Calculated properties

Within r2SCAN, Cr4MgS8 in R3m, rhombohedral (remark: doubtful: it includes the strain energy of another functional's geometry) is found to have a ΔEf of -1.0 eV atom⁻¹.
MnCo3Fe4 in Cmmm, orthorhombic was studied in MACE-MPA-0 (machine-learned potential), where its volume per atom equals 12 Å^3/atom.